{"formula": "Cl atom transfer from adsorbed SiBrCl3 to the Si-terminated Mo3Si(110) surface, leaving SiBrCl2*", "xc": "RPBE//rev-vdW-DF2", "remark": "not checked against measurements; an adsorbed state has a lower form, perhaps behind a barrier", "reaction energy at infinite separation of the adsorbed species [eV]": -0.97}
{"formula": "amorphous HfO2 surface with an OH density of 6.7 nm⁻²", "case": "reaction [C4H4N]* + Hf(NMe2)4 → NMe2* + [C4H4N]Hf(NMe2)3 (Hf(NMe2)4 = tetrakis(dimethylamido)hafnium) at a full inhibitor layer of pyrrole (bound by pyrrole + OH* → C4H4N* + H2O; 3.3 per nm²), 1.19 nm² cell", "xc": "r2SCAN+rVV10", "remark": "not checked against measurements; in the adsorbed product the ligand only bridges to the surface; one patch of a glass that a learned potential made; other bonds change too", "energy change of reaction from isolated reactants to adsorbed products [eV]": -0.60}
{"formula": "amorphous InGaZnO4 surface with an OH density of 6.9 nm⁻²", "case": "reaction O-H* + O-Zr(NMe2)3* → (O)2Zr(NMe2)2* + HNMe2 (later ligand exchange; following O-H* + Zr(NMe2)4 → O-Zr(NMe2)3* + HNMe2; the grafted Zr is bonded to one O and one OH of the surface), 1.16 nm² cell", "xc": "RPBE//r2SCAN+rVV10", "remark": "not checked against measurements; may be largely strain; one patch of a glass that a learned potential made; other bonds change too", "energy change of reaction, final state = separated products [eV]": -0.78, "energy change of reaction up to the adsorbed products [eV]": -0.90, "desorption energy of the gaseous product [eV]": 0.12}
{"formula": "NH2/NH-terminated amorphous Si3N4 (4.3 NH2/nm², 4.3 NH/nm²)", "case": "reaction [C5H7O2]* + Ru(chd)(CO)3 → [C5H7O2]Ru(chd)(CO)2* + CO (Ru(chd)(CO)3 = tricarbonyl(1,3-cyclohexadiene)ruthenium) at a full inhibitor layer of acetylacetone (enol) (bound by Hacac + NH2* → C5H7O2* + NH3; 3.4 per nm²), less one molecule per cell,, 1.16 nm² cell", "xc": "rev-vdW-DF2//r2SCAN+rVV10", "remark": "not checked against measurements; its edge-sharing tetrahedra may be unusually reactive; one patch of a glass that a learned potential made; the separated products may be too high; the slab has a lower form", "overall reaction energy, separated reactants to separated products [eV]": 0.87}
{"formula": "amorphous SiO2 with 4.1 OH per nm², carrying the product of O-H* + MoCp2H2 → O-MoH(C5H5)2* + H2", "case": "reaction MoH(C5H5)2* + H2 → MoH2(C5H5)2* + H* (with that H on an atom that held the fragment), 1.45 nm² cell", "xc": "optB88-vdW//r2SCAN+rVV10", "remark": "not checked against measurements; a product has no bond to the surface, and might desorb; one patch of a glass that a learned potential made; other bonds change too; the precursor's own reaction is doubtful; the slab has a lower form", "energy change of reaction from isolated reactants to adsorbed products [eV]": -0.15}
{"formula": "Langmuir–Hinshelwood step MoOF4* + Si(CH3)3* → MoOF3* + SiF(CH3)3* on Mo(110)", "xc": "rev-vdW-DF2", "remark": "this method puts whole depositions too far uphill", "reaction energy at infinite separation of the adsorbed species [eV]": -0.04}
{"formula": "Si0.5Ge0.5(100)-(2×1), with one H on each dimer atom", "case": "etch step (*Ge)2(*SiH)GeH + F2(g) → (*Ge)(*SiH)GeHF + *GeF (F2 breaking the Ge-Ge back bond), 1.22 nm² cell", "xc": "r2SCAN+rVV10", "remark": "not checked against measurements; one random arrangement of the alloy", "energy change from the separated reactants to the product [eV]": -5.56}
{"formula": "the reaction cyclo[CH(SiI3)CHCHCHCH]* → cyclo[CH(SiI2)CHCHCHCH]* + I* on Si-terminated MnP-type RhSi(011) (axes b < a < c)", "xc": "optB88-vdW//rev-vdW-DF2", "remark": "not checked against measurements", "reaction energy at infinite separation of the adsorbed species [eV]": -2.00}
{"formula": "hydroxylated monoclinic ZrO2(-111) surface with a bridging OH density of 4.5 nm⁻²", "case": "reaction O-H* + BCl3 → O-BCl2* + HCl (first ligand exchange), 1.33 nm² cell", "xc": "HSE06-D3(BJ)//r2SCAN+rVV10", "remark": "not checked against measurements; other bonds change too", "reaction energy ΔE, separated reactants → separated products [eV]": -2.76, "reaction energy from separated reactants to adsorbed products, before desorption [eV]": -3.31, "desorption energy of the gaseous product [eV]": 0.55}
{"formula": "the reaction Ru(C2H5)Cp(CO)2* + H* → Ru(C2H5)(CO)2* + CpH* on Ru(0001)", "xc": "optB88-vdW//rev-vdW-DF2", "remark": "this method puts whole depositions too far uphill", "reaction energy at infinite separation of the adsorbed species [eV]": -0.62}
{"formula": "a-MoO3 surface (4.1 OH nm⁻²) representing the native oxide of molybdenum", "case": "reaction Ru(tmm)(CO)3 → Ru(tmm)(CO)2* + CO (Ru(tmm)(CO)3 = tricarbonyl(trimethylenemethane)ruthenium) at a full inhibitor layer of acetic acid (bound by AcOH + OH* → C2H3O2* + H2O; 4.1 per nm²), less one molecule per cell,, 1.46 nm² cell", "xc": "optB88-vdW//r2SCAN+rVV10", "remark": "not checked against measurements; a structure isn't fully relaxed; one patch of a glass that a learned potential made; the reference layer relaxed to a lower form", "energy change of reaction from isolated reactants to adsorbed products [eV]": 0.32}
{"formula": "bare Cu(111)", "case": "reaction Et* → CH2=CH2* + H* (ligand's decomposition on a metal; following C2H6 → Et* + H), 0.88 nm² cell", "xc": "rev-vdW-DF2//r2SCAN+rVV10", "remark": "not checked against measurements", "net energy change on reaction, ΔE [eV]": 0.33, "reaction energy to the product, at the best site found [eV]": 0.10}
{"formula": "BF3(a) → BF2(a) + F(a) on the Ir(211) facet", "xc": "optB88-vdW//rev-vdW-DF2", "remark": "not checked against measurements", "reaction energy at infinite separation of the adsorbed species [eV]": 0.13}
{"formula": "loss of one H atom from adsorbed CH3C(CH)OH to the Ni/Si-terminated NiSi(111) surface, leaving CH3C(CH)O* and H*", "xc": "optB88-vdW//rev-vdW-DF2", "remark": "not checked against measurements", "reaction energy at infinite separation of the adsorbed species [eV]": -1.26}
{"formula": "Si(100)-(2×1) with H-Si-Si-H surface dimers (one H per dimer atom)", "case": "reaction Si-H* + SiH3Cl → Si-SiH2Cl* + H2, 1.18 nm² cell", "xc": "HSE06-D3(BJ)//r2SCAN+rVV10", "remark": "not checked against measurements", "energy change of reaction from isolated reactants to adsorbed products [eV]": -0.44, "overall reaction energy, separated reactants to separated products [eV]": -0.37, "desorption energy of the gaseous by-product [eV]": 0.07}
{"formula": "AlHF(a) → AlH(a) + F(a) on the Rh(111) facet", "xc": "rev-vdW-DF2", "remark": "this method puts whole depositions too far uphill; a bond is so stretched that an adsorbate may be little more than its pieces", "reaction energy at infinite separation of the adsorbed species [eV]": 2.23}